DFT results

TlCuPu<sub>2</sub>O<sub>8</sub> (Cmmm) was studied in r2SCAN, where its magnitude of the Cu spin magnetic moment with spin-orbit coupling equals 0.63 μ_B and its magnitude of the Pu spin magnetic moment with spin-orbit coupling equals 2.15 μ_B.

Rb<sub>3</sub>U<sub>2</sub>ZrSe<sub>6</sub> (C2/m) was studied in r²SCAN+rVV10, where its magnitude of the U spin magnetic moment with spin-orbit coupling equals 2.45 μ_B and its magnitude of the Zr spin magnetic moment with spin-orbit coupling equals 0.54 μ_B.

NaTl<sub>3</sub>V<sub>2</sub>Cl<sub>9</sub> (C2/m) was studied in r²SCAN+U+rVV10, where its magnitude of the V spin magnetic moment with spin-orbit coupling equals 2.10 μ_B.

CsKHgF<sub>6</sub> (P3m1) was studied in r2SCAN, where its magnitude of the Hg spin magnetic moment with spin-orbit coupling equals 0.57 μ_B and its magnitude of the F spin magnetic moment with spin-orbit coupling equals 0.23 μ_B.

CsMnICl<sub>2</sub> (R-3m) was studied in r²SCAN+U+rVV10, where its magnitude of the Mn spin magnetic moment with spin-orbit coupling equals 4.44 μ_B.

Ba<sub>3</sub>U<sub>2</sub>O<sub>4</sub>N<sub>3</sub> (Immm) was studied in r2SCAN, where its magnitude of the U spin magnetic moment with spin-orbit coupling equals 0.44 μ_B.

Within r2SCAN, Hf4Mn3Ir (Pmmm) is found to have a magnitude of the Mn spin magnetic moment with spin-orbit coupling of 3.19 μ_B, a magnitude of the Ir spin magnetic moment with spin-orbit coupling of 0.23 μ_B and a total spin magnetic moment with spin-orbit coupling of 6.89 μB per formula unit.

Tl<sub>4</sub>MnCl<sub>6</sub> (P4/mnc) was studied in r²SCAN+U+rVV10, where its magnitude of the Mn spin magnetic moment with spin-orbit coupling equals 4.47 μ_B.

Within r²SCAN+U+rVV10, TlAgFeCl<sub>5</sub> (C2/c) is found to have a magnitude of the Fe spin magnetic moment with spin-orbit coupling of 3.87 μ_B.

Mn<sub>2</sub>InPaO<sub>6</sub> (R3) was studied in r²SCAN+U, where its magnitude of the Mn spin magnetic moment with spin-orbit coupling equals 4.15 μ_B.

Within r²SCAN+rVV10, Na<sub>3</sub>Ac<sub>2</sub>NpTe<sub>6</sub> (C2/m) is found to have a magnitude of the Np spin magnetic moment with spin-orbit coupling of 3.72 μ_B.

FeRhPt<sub>2</sub> (P4/mmm) was studied in r2SCAN, where its magnitude of the Fe spin magnetic moment with spin-orbit coupling equals 3.50 μ_B, its magnitude of the Rh spin magnetic moment with spin-orbit coupling equals 0.65 μ_B, its magnitude of the Pt spin magnetic moment with spin-orbit coupling equals 0.33 μ_B and its total spin magnetic moment with spin-orbit coupling equals 4.64 μB per formula unit.

KPu<sub>4</sub>S<sub>8</sub> (C2/m) was studied in r²SCAN+rVV10, where its magnitude of the Pu spin magnetic moment with spin-orbit coupling equals 3.99 μ_B and its total spin magnetic moment with spin-orbit coupling equals 16.37 μB per formula unit.

Cs2UBr6 (No. 225) was studied in r²SCAN+U, where its magnitude of the U spin magnetic moment with spin-orbit coupling equals 1.84 μ_B and its total spin magnetic moment with spin-orbit coupling equals 1.90 μB per formula unit.

NiMnTe (F-43m) was studied in r2SCAN, where its magnitude of the Ni spin magnetic moment with spin-orbit coupling equals 0.53 μ_B, its magnitude of the Mn spin magnetic moment with spin-orbit coupling equals 4.12 μ_B and its total spin magnetic moment with spin-orbit coupling equals 4.99 μB per formula unit.

Within r²SCAN+rVV10, Li<sub>2</sub>ReCl<sub>6</sub> (R-3) is found to have a magnitude of the Re spin magnetic moment with spin-orbit coupling of 1.80 μ_B.

RbPuO(AsO<sub>4</sub>) (C2/c) was studied in r²SCAN+U, where its magnitude of the Pu spin magnetic moment with spin-orbit coupling equals 3.31 μ_B and its total spin magnetic moment with spin-orbit coupling equals 3.85 μB per formula unit.

Within r2SCAN, Cs2Sr2PuO6 (C2/m) is found to have a magnitude of the Pu spin magnetic moment with spin-orbit coupling of 1.91 μ_B and a total spin magnetic moment with spin-orbit coupling of 1.87 μB per formula unit.

Zr<sub>2</sub>FeAu (P4/mmm) was studied in r2SCAN, where its magnitude of the Zr spin magnetic moment with spin-orbit coupling equals 0.39 μ_B and its magnitude of the Fe spin magnetic moment with spin-orbit coupling equals 2.12 μ_B.

Tl3La2NpTe6 (C2/m) was studied in r²SCAN+rVV10, where its magnitude of the Np spin magnetic moment with spin-orbit coupling equals 3.71 μ_B.

Within r²SCAN+U, Sr<sub>2</sub>TiWO<sub>6</sub> (P-1) is found to have a magnitude of the W spin magnetic moment with spin-orbit coupling of 0.79 μ_B.

Sc<sub>12</sub>Co<sub>6</sub>Sn (Im-3) was studied in r2SCAN, where its magnitude of the Co spin magnetic moment with spin-orbit coupling equals 0.71 μ_B and its total spin magnetic moment with spin-orbit coupling equals 0.60 μB per formula unit.

KNpSnCl<sub>6</sub> (P-31c) was studied in r²SCAN+rVV10, where its magnitude of the Np spin magnetic moment with spin-orbit coupling equals 3.56 μ_B and its total spin magnetic moment with spin-orbit coupling equals 3.88 μB per formula unit.

Within r²SCAN+rVV10, Na<sub>2</sub>CaOsCl<sub>8</sub> (P2/m) is found to have a magnitude of the Os spin magnetic moment with spin-orbit coupling of 1.09 μ_B.

Fr<sub>2</sub>TlFeF<sub>6</sub> (Fm-3m) was studied in r²SCAN+U, where its magnitude of the Fe spin magnetic moment with spin-orbit coupling equals 4.08 μ_B.

ZrCo<sub>4</sub>Pt (F-43m) was studied in r2SCAN, where its magnitude of the Zr spin magnetic moment with spin-orbit coupling equals 0.34 μ_B, its magnitude of the Co spin magnetic moment with spin-orbit coupling equals 1.87 μ_B, its magnitude of the Pt spin magnetic moment with spin-orbit coupling equals 0.23 μ_B and its total spin magnetic moment with spin-orbit coupling equals 6.71 μB per formula unit.

Within r²SCAN+U, Na<sub>2</sub>NpSnO<sub>6</sub> (P2<sub>1</sub>/c) is found to have a magnitude of the Np spin magnetic moment with spin-orbit coupling of 0.96 μ_B.

Mn<sub>2</sub>VTe<sub>4</sub> (C2/m) was studied in r2SCAN, where its magnitude of the Mn spin magnetic moment with spin-orbit coupling equals 4.23 μ_B, its magnitude of the V spin magnetic moment with spin-orbit coupling equals 2.43 μ_B and its total spin magnetic moment with spin-orbit coupling equals 11.06 μB per formula unit.

Within r²SCAN+rVV10, Ta<sub>2</sub>MoSe<sub>4</sub>S<sub>2</sub> (P3m1) is found to have a magnitude of the Ta spin magnetic moment with spin-orbit coupling of 0.32 μ_B and a total spin magnetic moment with spin-orbit coupling of 1.33 μB per formula unit.

VCo2Pt6 (Fmmm) was studied in r2SCAN, where its magnitude of the V spin magnetic moment with spin-orbit coupling equals 0.99 μ_B, its magnitude of the Co spin magnetic moment with spin-orbit coupling equals 2.09 μ_B, its magnitude of the Pt spin magnetic moment with spin-orbit coupling equals 0.18 μ_B and its total spin magnetic moment with spin-orbit coupling equals 3.88 μB per formula unit.

Within r²SCAN+U, Sr<sub>4</sub>Cu<sub>2</sub>WMoO<sub>12</sub> (P4/m) is found to have a magnitude of the Cu spin magnetic moment with spin-orbit coupling of 0.72 μ_B.

Y<sub>3</sub>MnPt<sub>12</sub> (P4/mmm) was studied in r2SCAN, where its magnitude of the Mn spin magnetic moment with spin-orbit coupling equals 4.17 μ_B.